optB88-vdW//rev-vdW-DF2 run on reaction IrF6(g) + B2H6(g) → Ir(s) + 2 BF3(g) + 3 H2(g) (remark: this method missed its lab check, putting depositions too far uphill) finished: ZPE-uncorrected reaction energy (electronic energies only) = -12.12 eV, reaction Gibbs energy at 200 °C with all gaseous species at partial pressures of 1 bar = -14.19 eV, reaction Gibbs energy at 300 °C with all gaseous species at partial pressures of 1 bar = -14.56 eV, reaction Gibbs energy at 400 °C with all gaseous species at partial pressures of 1 bar = -14.93 eV
rev-vdW-DF2 run on reaction RhCp(CO)2(g) + 15/2 H2(g) → Rh(s) + 2 CO(g) + 5 CH4(g) (remark: this method missed its lab check, putting depositions too far uphill) finished: ZPE-uncorrected reaction energy (electronic energies only) = -4.65 eV, reaction Gibbs energy at 200 °C with all gaseous species at partial pressures of 1 bar = -3.10 eV, reaction Gibbs energy at 300 °C with all gaseous species at partial pressures of 1 bar = -2.99 eV, reaction Gibbs energy at 400 °C with all gaseous species at partial pressures of 1 bar = -2.86 eV
optB88-vdW//rev-vdW-DF2 run on the reaction Mo(C6H6)2(g) + 4 SiHCl3(g) → MoSi2(s) + 2 C6H6(g) + 2 SiCl4(g) + 4 HCl(g) (remark: this method missed its lab check, putting depositions too far uphill) finished: ZPE-uncorrected reaction energy (electronic energies only) = 0.50 eV, reaction Gibbs energy at 200 °C with all gaseous species at partial pressures of 1 bar = -1.30 eV, reaction Gibbs energy at 300 °C with all gaseous species at partial pressures of 1 bar = -1.67 eV, reaction Gibbs energy at 400 °C with all gaseous species at partial pressures of 1 bar = -2.03 eV
r2SCAN+rVV10//rev-vdW-DF2 run on reaction RuCp2(g) + 10 NH3(g) → Ru(s) + 10 HCN(g) + 15 H2(g) (remark: this method missed its lab check, putting depositions too far uphill) finished: ZPE-uncorrected reaction energy (electronic energies only) = 22.49 eV, reaction Gibbs energy at 200 °C with all gaseous species at partial pressures of 1 bar = 9.89 eV, reaction Gibbs energy at 300 °C with all gaseous species at partial pressures of 1 bar = 7.99 eV, reaction Gibbs energy at 400 °C with all gaseous species at partial pressures of 1 bar = 6.05 eV
optB88-vdW//rev-vdW-DF2 run on reaction MoH2(EtCp)2(g) + 2 (CH3)3CNH2(g) → Mo(s) + 2 CH3CN(g) + 9 C2H4(g) (remark: this method missed its lab check, putting depositions too far uphill) finished: ZPE-uncorrected reaction energy (electronic energies only) = 8.29 eV, reaction Gibbs energy at 200 °C with all gaseous species at partial pressures of 1 bar = 1.13 eV, reaction Gibbs energy at 300 °C with all gaseous species at partial pressures of 1 bar = -0.22 eV, reaction Gibbs energy at 400 °C with all gaseous species at partial pressures of 1 bar = -1.55 eV
rev-vdW-DF2 run on reaction Cu(P(CH3)3)(acac)(g) + 3/2 [AlCl3]2(g) + 7/2 H2(g) → CuAl2(s) + Al(acac)Cl2(g) + P(CH3)3(g) + 7 HCl(g), acac: acetylacetonate (remark: this method missed its lab check, putting depositions too far uphill) finished: ZPE-uncorrected reaction energy (electronic energies only) = 5.84 eV, reaction Gibbs energy at 200 °C with all gaseous species at partial pressures of 1 bar = 3.73 eV, reaction Gibbs energy at 300 °C with all gaseous species at partial pressures of 1 bar = 3.30 eV, reaction Gibbs energy at 400 °C with all gaseous species at partial pressures of 1 bar = 2.89 eV
r2SCAN+rVV10//rev-vdW-DF2 run on reaction Co(iPr-dad)2(g) + 2 SiH2I2(g) → CoSi2(s) + 2 CH3CH(CH3)NCCHNC(CH3)CH3(g) + 4 H2(g) + 4 I(g), iPr-dad: 1,4-diisopropyl-1,4-diazabutadiene (remark: this method missed its lab check, putting depositions too far uphill) finished: ZPE-uncorrected reaction energy (electronic energies only) = 9.88 eV, reaction Gibbs energy at 200 °C with all gaseous species at partial pressures of 1 bar = 5.07 eV, reaction Gibbs energy at 300 °C with all gaseous species at partial pressures of 1 bar = 4.18 eV, reaction Gibbs energy at 400 °C with all gaseous species at partial pressures of 1 bar = 3.29 eV
r2SCAN+rVV10//rev-vdW-DF2 run on the reaction Nb(CH3O)5(g) + 2 SiH2Cl2(g) → NbSi2(s) + 5 HCHO(g) + 5/2 H2(g) + 4 HCl(g) (remark: this method missed its lab check, putting depositions too far uphill) finished: ZPE-uncorrected reaction energy (electronic energies only) = 11.39 eV, reaction Gibbs energy at 200 °C with all gaseous species at partial pressures of 1 bar = 5.05 eV, reaction Gibbs energy at 300 °C with all gaseous species at partial pressures of 1 bar = 3.95 eV, reaction Gibbs energy at 400 °C with all gaseous species at partial pressures of 1 bar = 2.85 eV
r2SCAN+rVV10//rev-vdW-DF2 run on reaction TiF4(g) + 3 SiCl4(g) + 6 H2(g) → TiSi2(s) + SiF4(g) + 12 HCl(g) (remark: this method missed its lab check, putting depositions too far uphill) finished: ZPE-uncorrected reaction energy (electronic energies only) = 8.34 eV, reaction Gibbs energy at 200 °C with all gaseous species at partial pressures of 1 bar = 6.12 eV, reaction Gibbs energy at 300 °C with all gaseous species at partial pressures of 1 bar = 5.65 eV, reaction Gibbs energy at 400 °C with all gaseous species at partial pressures of 1 bar = 5.18 eV
rev-vdW-DF2 run on reaction Sc(Me-amd)3(g) + 3 AlH3(N(CH3)3)(g) → Al3Sc(s) + 3 N(CH3)3(g) + 3 CH3CHNCH3(g) + 3 HCN(g) + 6 H2(g), Me-amd: N,N'-dimethylacetamidinate (remark: this method missed its lab check, putting depositions too far uphill) finished: ZPE-uncorrected reaction energy (electronic energies only) = 8.18 eV, reaction Gibbs energy at 200 °C with all gaseous species at partial pressures of 1 bar = 0.21 eV, reaction Gibbs energy at 300 °C with all gaseous species at partial pressures of 1 bar = -1.26 eV, reaction Gibbs energy at 400 °C with all gaseous species at partial pressures of 1 bar = -2.73 eV